Calculated properties

asymmetric 46.8° grain boundary (1 -12 8)/(14 -3 2) (Σ19) in fcc Ir by GGA-PBEsol (remark: not checked against measurements) => grain boundary energy 1.82 J/m²
Σ3 [1-10](112) symmetric tilt grain boundary in fcc Au by RPBE (remark: the same calculation in r2SCAN missed its lab check; sensitive to the k-points) => grain boundary energy 0.165 J/m²
the Σ89 (850)[001] symmetric tilt grain boundary in fcc Al by RPBE (remark: the same calculation in r2SCAN missed its lab check) => grain boundary energy 0.478 J/m²
Σ5 (110)/(7-10)[001] asymmetric tilt grain boundary in rock-salt TiN by RPBE (remark: not checked against measurements; may depend on the cell's size) => grain boundary energy 1.610 J/m²
twin boundary in TiB2 (AlB2-type, twin plane (21-31)) by r²SCAN (remark: not checked against measurements) => grain boundary energy 2.933 J/m², excess volume per area 0.26 Å
Σ17 (334)[1-10] symmetric tilt grain boundary in CsCl-type RuAl by r²SCAN (remark: not checked against measurements) => grain boundary energy 1.644 J/m², excess volume per area 0.33 Å
Σ3 [1-10](112) symmetric tilt grain boundary in fcc Cu by GGA-PBEsol (remark: the same calculation in r2SCAN missed its lab check) => grain boundary energy 0.678 J/m²
the Σ65 (970)[001] symmetric tilt grain boundary in bcc Mo by r²SCAN (remark: this method missed its lab check) => grain boundary energy 1.53 J/m², excess volume per area 0.15 Å
Σ41 (443)[1-10] symmetric tilt grain boundary in bcc Ta by r²SCAN (remark: this method missed its lab check) => grain boundary energy 1.416 J/m², excess volume per area 0.11 Å
Σ9 (110) twist grain boundary in fcc Rh by r²SCAN (remark: this method missed its lab check) => grain boundary energy 1.676 J/m², excess volume per area 0.33 Å
the Σ3 (441)/(225)[1-10] asymmetric tilt grain boundary in diamond-cubic Si by HSE (remark: not checked against measurements) => grain boundary energy 0.506 J/m²
[1-100] symmetric tilt grain boundary with boundary plane (11-22) in hcp Ru by r²SCAN (remark: this method missed its lab check) => grain boundary energy 0.768 J/m², excess volume per area 0.13 Å
Σ21 (111) twist grain boundary in fluorite NiSi2 by GGA-PBEsol (remark: not checked against measurements) => grain boundary energy 0.778 J/m²
Σ = 17 [1-10](223) symmetrical tilt boundary in NaCl-type TiC by RPBE (remark: not checked against measurements; a lower structure may exist) => grain boundary energy 1.706 J/m²
non-symmetric 78° grain boundary on (5 1 3)_1/(-5 2 1)_2 in NiSi of the MnP type by GGA-PBEsol (remark: not checked against measurements) => grain boundary energy 1 J/m²
the asymmetric 83° grain boundary (1 0 -1)/(-3 3 -2) in C11b MoSi2 by r²SCAN (remark: not checked against measurements) => grain boundary energy 1.84 J/m²
(112)[1-10] symmetric tilt grain boundary in WSi2 with the C11b structure by RPBE (remark: not checked against measurements) => grain boundary energy 1.518 J/m²
(32-51) twin boundary of WC (WC structure) by GGA-PBEsol (remark: not checked against measurements; a lower structure may exist) => grain boundary energy 4.293 J/m²
Σ3 (111)[1-10] symmetric tilt grain boundary in CsCl-type NiAl by r²SCAN (remark: not checked against measurements) => grain boundary energy 0.834 J/m², excess volume per area 0.34 Å
Σ13[-111](431) symmetrical tilt grain boundary in body-centered cubic tungsten by RPBE (remark: the same calculation in r2SCAN missed its lab check) => grain boundary energy 2.267 J/m²
Σ37 (610)[001] symmetric tilt grain boundary in CsCl-type IrAl by GGA-PBEsol (remark: not checked against measurements) => grain boundary energy 1.242 J/m²
Σ43 (335)[1-10] symmetric tilt grain boundary in rock-salt TaC by RPBE (remark: not checked against measurements) => grain boundary energy 2.014 J/m²